{"formula": "fluorinated wz-ZnO(10-10), 11.9 F nm⁻²", "case": "ligand transfer F* + SiCl(CH3)3 → Cl* + SiF(CH3)3, which hands Cl to a top Zn atom (originally bonded to 4 F and 1 O), 1.34 nm² supercell", "xc": "r2SCAN+rVV10", "remark": "the surface is metastable, as it has a lower form", "d(Cl–Zn) of the new bond in the product [Å]": 2.29}
{"formula": "(110) facet of ZnF2", "case": "ligand transfer F* + SiCl4 → Cl* + SiFCl3, which hands Cl to a top Zn atom (originally bonded to 5 F), 1.65 nm² supercell", "xc": "r2SCAN+rVV10", "d(Cl–Zn) of the new bond in the product [Å]": 2.54}